Simulation summary

Co<sub>4</sub>Mn<sub>9</sub>O<sub>26</sub> (space group P321)
functional: r2SCAN+U+rVV10
density: 4.55 g/cm³
energy relative to competing phases: 126 meV per atom

NdAuIn (space group P-62m)
functional: r2SCAN
density: 10.38 g/cm³
energy relative to competing phases: -64 meV per atom
total density of states (TDOS) at E<sub>F</sub>: 0.44 per eV per atom

CuZn<sub>2</sub>GaTe<sub>4</sub> (space group I-42m)
functional: r2SCAN+rVV10
density: 5.83 g/cm³
energy relative to competing phases: 5 meV per atom
cohesive energy: 2.97 eV/atom

NaLiTe (space group Pnma)
functional: r2SCAN+rVV10
density: 3.62 g/cm³
energy relative to competing phases: -25 meV per atom
cohesive energy: 2.92 eV/atom

SrPtO3 (space group Pbca)
functional: r2SCAN
density: 7.86 g/cm³
energy relative to competing phases: 12 meV per atom
cohesive energy: 4.91 eV/atom

RbGa<sub>3</sub>O<sub>5</sub> (space group R-3c)
functional: r2SCAN
density: 6.00 g/cm³
energy relative to competing phases: 59 meV per atom
cohesive energy: 4.61 eV/atom

La<sub>3</sub>Bi<sub>5</sub>O<sub>12</sub> (space group I2<sub>1</sub>3)
functional: r2SCAN+U
density: 7.77 g/cm³
energy relative to competing phases: 113 meV per atom

Sc<sub>2</sub>TaPd<sub>9</sub> (space group P4/mmm)
functional: r2SCAN
density: 10.97 g/cm³
energy relative to competing phases: -10 meV per atom
cohesive energy: 5.18 eV/atom
total density of states (TDOS) at E<sub>F</sub>: 0.15 per eV per atom

Si30BC28N (space group P3)
functional: r2SCAN
density: 3.21 g/cm³
energy relative to competing phases: 23 meV per atom
cohesive energy: 6.37 eV/atom

calcium peroxide (space group Immm), spin-unpolarized
functional: r2SCAN
density: 3.14 g/cm³
cohesive energy: 4.73 eV/atom
measured: CaO2 (I4/mmm): density 3.23 g/cm³

Heusler Ir<sub>2</sub>MnAl
functional: r2SCAN
density: 14.12 g/cm³
energy relative to competing phases: 18 meV per atom
cohesive energy: 6.01 eV/atom
total density of states (TDOS) at E<sub>F</sub>: 0.44 per eV per atom

Ba<sub>4</sub>HO (space group Imma)
functional: r2SCAN
density: 4.31 g/cm³
energy relative to competing phases: 154 meV per atom
cohesive energy: 3.16 eV/atom
total density of states (TDOS) at E<sub>F</sub>: 0.56 per eV per atom

Re5B6 (space group P63/mmc)
functional: r2SCAN
density: 14.89 g/cm³
energy relative to competing phases: -2 meV per atom
cohesive energy: 7.20 eV/atom
total density of states (TDOS) at E<sub>F</sub>: 0.28 per eV per atom

Mg<sub>2</sub>In<sub>2</sub>O<sub>5</sub> (space group Pbam)
functional: r2SCAN
density: 6.01 g/cm³
energy relative to competing phases: 89 meV per atom
cohesive energy: 4.75 eV/atom

LuZrN<sub>2</sub> (space group R-3m)
functional: r2SCAN
density: 9.74 g/cm³
energy relative to competing phases: -1 meV per atom
cohesive energy: 6.92 eV/atom
total density of states (TDOS) at E<sub>F</sub>: 0.24 per eV per atom

MgS (space group P4/m)
functional: r2SCANh
density: 2.57 g/cm³
energy relative to competing phases: 49 meV per atom
measured: MgS (Fm-3m): density 2.68 g/cm³ (pycnometry)

Sr<sub>4</sub>Be<sub>2</sub>Sb<sub>2</sub>S<sub>3</sub> (space group P-3m1)
functional: r2SCAN+rVV10
density: 4.19 g/cm³
energy relative to competing phases: 38 meV per atom
cohesive energy: 4.30 eV/atom

Nd<sub>6</sub>Mg<sub>3</sub>O<sub>2</sub>N<sub>2</sub>Se<sub>6</sub>F<sub>2</sub> (space group P-1)
functional: r2SCAN
density: 5.88 g/cm³
energy relative to competing phases: 46 meV per atom

PtIn (space group P4/mmm)
functional: r2SCAN
density: 14.50 g/cm³
cohesive energy: 4.50 eV/atom
total density of states (TDOS) at E<sub>F</sub>: 0.358 per eV per atom

Mo<sub>3</sub>N<sub>4</sub> (space group R-3m)
functional: r2SCAN+rVV10
density: 8.42 g/cm³
energy relative to competing phases: 95 meV per atom
cohesive energy: 5.83 eV/atom
total density of states (TDOS) at E<sub>F</sub>: 0.24 per eV per atom

NaSr<sub>4</sub>SnSe<sub>2</sub>S<sub>2</sub> (space group P-42m)
functional: r2SCAN
density: 4.04 g/cm³
energy relative to competing phases: 53 meV per atom
cohesive energy: 4.19 eV/atom
total density of states (TDOS) at E<sub>F</sub>: 0.03 per eV per atom

CsSmP<sub>2</sub>S<sub>6</sub> (space group P2<sub>1</sub>)
functional: r2SCAN
density: 3.30 g/cm³
energy relative to competing phases: -32 meV per atom

Ni8OSe15 (space group P1)
functional: HSEsol
density: 6.47 g/cm³
energy relative to competing phases: 88 meV per atom

Na3GaO2(O2) (space group P-1)
functional: r2SCAN
density: 3.10 g/cm³
cohesive energy: 3.69 eV/atom

In12Sn5Te12 (space group I-43m)
functional: r2SCAN+rVV10
density: 5.57 g/cm³
energy relative to competing phases: 28 meV per atom
cohesive energy: 3.06 eV/atom

Na<sub>4</sub>UO<sub>5</sub> (space group I4/m)
functional: r2SCAN
density: 5.24 g/cm³
energy relative to competing phases: -64 meV per atom
cohesive energy: 4.93 eV/atom

Ti<sub>13</sub>Si<sub>3</sub>B<sub>20</sub> (space group P-6m2)
functional: PBEsol
density: 4.47 g/cm³
energy relative to competing phases: 34 meV per atom
total density of states (TDOS) at E<sub>F</sub>: 0.18 per eV per atom

CsLa<sub>24</sub>O<sub>36</sub> (space group C2/m)
functional: r2SCAN
density: 5.73 g/cm³
energy relative to competing phases: 61 meV per atom
cohesive energy: 6.80 eV/atom
total density of states (TDOS) at E<sub>F</sub>: 0.03 per eV per atom

SrCu2Al3 (space group P6/mmm)
functional: r2SCAN
density: 4.57 g/cm³
energy relative to competing phases: 20 meV per atom
cohesive energy: 3.71 eV/atom
total density of states (TDOS) at E<sub>F</sub>: 0.26 per eV per atom

NaHf<sub>4</sub>Cu<sub>2</sub>Si<sub>4</sub>P<sub>2</sub>Se<sub>2</sub>Cl (space group I4/mmm)
functional: r2SCAN+rVV10
density: 7.36 g/cm³
energy relative to competing phases: 49 meV per atom
cohesive energy: 5.35 eV/atom
total density of states (TDOS) at E<sub>F</sub>: 0.15 per eV per atom

Pm8Al3N6 (space group P21/m)
functional: r2SCAN
density: 6.94 g/cm³
energy relative to competing phases: 41 meV per atom
total density of states (TDOS) at E<sub>F</sub>: 0.26 per eV per atom

Sc<sub>2</sub>In<sub>2</sub>S (space group R-3m)
functional: r2SCAN
density: 5.17 g/cm³
energy relative to competing phases: 103 meV per atom
cohesive energy: 4.19 eV/atom
total density of states (TDOS) at E<sub>F</sub>: 0.56 per eV per atom